DFT results

compound & space group & system & experimental value & theory & electron affinity χ [eV] \\
\hline
zinc-blende indium antimonide(110) surface & F$\bar{4}$3m, No. 216 & 6.9 Å thick film & electron affinity = 4.59 eV (single crystal, (110) face, photoelectric threshold minus gap) & PBE & 4.4 \\
gallium telluride & R3m, No. 160 & sheet, 1L & - & HSE06@PBE & 3.5 \\
w-aluminum nitride(10$\bar{1}$0) surface & - & 13.5 Å thick film & AlN (wurtzite, P63mc): electron affinity = 1.9 eV (298 K) & PBE & 2.8 \\
CGeSi$_3$(010) surface & Cm, No. 8 & 7.1 Å thick film & - & PBE & 4.7 \\
CdSnSb2 & R3m & (11-20) surface, 9.4 Å film & - & PBE & 4.4 \\
PbZnPF & P4/nmm & (100) surface, 7.9 Å film & - & PBEsol & 3.6 \\
GeN$_4$Si$_2$(010) surface & P2$_1$/m, No. 11 & 5.9 Å thick film & - & HSE06 & 4.1 \\
AlIn$_2$P$_2$Sb(010) surface & Imm2, No. 44 & 4.3 Å thick film & - & PBE & 3.6 \\
3R-molybdenum disulfide & R3m, No. 160 & sheet, 1L & MoS2 (P63/mmc): electron affinity = 4 eV & HSE06 & 4.0 \\
2H-zinc selenide(11$\bar{2}$0) surface & - & 4.0 Å thick film & ZnSe (F-43m): electron affinity = 4.06 eV & HSE06@PBE & 3.0 \\
orthorhombic zinc silicon nitride(010) surface & - & 9.5 Å thick film & - & PBE+D3(BJ) & 3.6 \\
trigonal lithium niobate(11$\bar{2}$0) surface & - & 7.7 Å thick film & LiNbO3 (R3c): electron affinity = 1.5 eV & PBEsol & 4.5 \\
HfSiC2 & P3m1 & (11-20) surface, 10.1 Å film & - & r²SCAN & 2.3 \\
magnesium germanium nitride(11$\bar{2}$0) surface & P3m1, No. 156 & 9.6 Å thick film & - & HSE06@PBE & 3.7 \\
Mg$_2$O$_3$Zn(010) surface & Immm, No. 71 & 8.6 Å thick film & - & PBEsol0 & 1.8 \\
In$_5$P$_3$Sb$_2$(100) surface & I$\bar{4}$m2, No. 119 & 8.7 Å thick film & - & PBEsol & 4.1 \\